- Mg5S4Te (I-4m2), +1.5% biaxial strain in the (001) plane: GGA-PBEsol strain energy 1.235 meV atom⁻¹, average of the two in-plane principal stresses (tension taken as positive) 0.525 GPa
- ZrGeO4 (I41/amd), +1% biaxial strain in the (001) plane: optPBE-vdW strain energy 2.113 meV atom⁻¹, average of the two in-plane principal stresses (tension taken as positive) 3.053 GPa
- cubic BaSnF6 (No. 225), +1.6% (001) biaxial strain, out-of-plane dimension fixed: PBEsol+D3 strain energy 4.403 meV atom⁻¹, average of the two in-plane principal stresses (tension taken as positive) 1.765 GPa
- cubic TaCr2Mn (No. 216), (111) biaxial strain, ε = -1.2%: PET-OMat-S (machine-learned potential) strain energy 3.983 meV atom⁻¹, average of the two in-plane principal stresses (tension taken as positive) -4.069 GPa
- rhombohedral RbBrF2 (No. 166), -2.25% (0001) biaxial strain, out-of-plane dimension fixed: SevenNet-l3i5 (machine-learned potential) (remark: doubtful: it relaxed to a cell whose proportions differ from the given one's by over 8%) strain energy 3.469 meV atom⁻¹, average of the two in-plane principal stresses (tension taken as positive) -0.983 GPa
- rhombohedral ZnSiN2 (No. 166), +2.4% strain applied along the [0001] axis: PET-MAD-S 1.6 (machine-learned potential) strain energy 7.540 meV atom⁻¹, uniaxial stress σ (positive in tension) 11.84 GPa
- Mg6SSe2Te3 (Pm), +2.4% biaxial strain in the (100) plane, other dimensions held: PET-OMAD-S (machine-learned potential) strain energy 9.087 meV atom⁻¹, average of the two in-plane principal stresses (tension taken as positive) 2.014 GPa
- Be2Cd2ZnHgS6 (Cm), +1.5% shear strain between [100] and [010]: r²SCAN strain energy 0.247 meV atom⁻¹, shear stress τ 0.257 GPa
- tetragonal Ga2AlPAs2 (No. 119), (001) biaxial strain, ε = +1.6%: BEEF-vdW strain energy 3.851 meV atom⁻¹, average of the two in-plane principal stresses (tension taken as positive) 1.726 GPa
- Y3Ru2Ni (P4/mmm), -1% biaxial strain in the (110) plane: LDA strain energy 2.326 meV atom⁻¹, average of the two in-plane principal stresses (tension taken as positive) -2.037 GPa
- orthorhombic InAl2NAs2 (No. 44), -2.25% (100) biaxial strain, out-of-plane dimension fixed: PET-OMat-S (machine-learned potential) strain energy 13.10 meV atom⁻¹, average of the two in-plane principal stresses (tension taken as positive) -4.800 GPa
- Mg3Zr2 (R-3m), +1% biaxial strain in the (0001) plane: EAM (force field) strain energy 1.872 meV atom⁻¹, average of the two in-plane principal stresses (tension taken as positive) 1.287 GPa
- tetragonal Cu2Bi2O2SSe (No. 99), +1.2% strain applied along the [001] axis: PBEsol+D3(BJ) strain energy 0.450 meV atom⁻¹, uniaxial stress σ (positive in tension) 0.855 GPa
- orthorhombic BaAsF (No. 63), (001) biaxial strain, ε = -1%: rev-vdW-DF2 strain energy 1.554 meV atom⁻¹, average of the two in-plane principal stresses (tension taken as positive) -1.039 GPa
- rhombohedral CdZnS2 (No. 160), -1.6% strain applied along the [0001] axis: r²SCAN strain energy 1.785 meV atom⁻¹, uniaxial stress σ (positive in tension) -1.508 GPa
- In2Si2O7 (C2/m), -0.8% uniaxial strain along [010]: optB86b-vdW strain energy 0.289 meV atom⁻¹, uniaxial stress σ (positive in tension) -1.000 GPa